DFT results

At the r2SCAN meta-GGA level, (Mg,Y)Ox-inserted amorphous SiO₂/HfO₂ (inserted cations: 50% Mg, 50% Y) (remark: a learned potential made the glass) shows a Vth shift of -0.422 V, an additional thickness of 2.02 Å and an energy relative to the crystalline oxide, normalised per cation of 0.022 eV.
According to r2SCAN meta-GGA, amorphous SiO2/HfO2 with an oxide layer of 50% Ga and 50% Lu (remark: a learned potential made the glass) has a Vth shift of 0.022 V, an additional thickness of 2.28 Å and an energy relative to the crystalline oxide, normalised per cation of 0.212 eV.
According to r2SCAN meta-GGA, amorphous SiO2/HfO2 with an oxide layer of 50% Ga and 50% Ge (remark: a learned potential made the glass) has a Vth shift of 0.038 V, an additional thickness of 2.40 Å and an energy relative to the crystalline oxide, normalised per cation of 0.356 eV.
According to r2SCAN meta-GGA, (Be,Sr)Ox-inserted amorphous SiO₂/HfO₂ (inserted cations: 50% Be, 50% Sr) (remark: a learned potential made the glass) has a Vth shift of -0.723 V, an additional thickness of 1.78 Å and an energy relative to the crystalline oxide, normalised per cation of -0.483 eV.
According to r2SCAN meta-GGA, amorphous SiO2/HfO2 with an oxide layer of 75% Dy and 25% Ho (remark: a learned potential made the glass) has a Vth shift of -0.442 V, an additional thickness of 2.50 Å and an energy relative to the crystalline oxide, normalised per cation of -0.047 eV.
At the r2SCAN meta-GGA level, (Al,Ga)Ox-inserted amorphous SiO₂/HfO₂ (inserted cations: 50% Al, 50% Ga) (remark: a learned potential made the glass) shows a Vth shift of 0.173 V, an additional thickness of 2.04 Å and an energy relative to the crystalline oxide, normalised per cation of 0.372 eV.
At the r2SCAN meta-GGA level, (Ag,Ac)Ox-inserted amorphous SiO₂/HfO₂ (inserted cations: 75% Ag, 25% Ac) (remark: a learned potential made the glass) shows a Vth shift of -0.914 V, an additional thickness of 2.23 Å and an energy relative to the crystalline oxide, normalised per cation of -0.160 eV.
At the r2SCAN meta-GGA level, (Be,Ti)Ox-inserted amorphous SiO₂/HfO₂ (inserted cations: 75% Be, 25% Ti) (remark: a learned potential made the glass) shows a Vth shift of 0.125 V, an additional thickness of 1.45 Å and an energy relative to the crystalline oxide, normalised per cation of 0.411 eV.